Calculated properties

Q: What does PBEsol give for Si lattice sites left vacant at random in CoSi2 (cobalt disilicide) (Fm-3m, no. 225) (9% of Si sites, equivalent to 5.8 per 100 total lattice sites)?
A: The typical dNN(Co–Co) is 3.47 angstrom, the typical dNN(Co→Si) is 2.26 angstrom and the typical dNN(Si–Si) is 2.55 angstrom.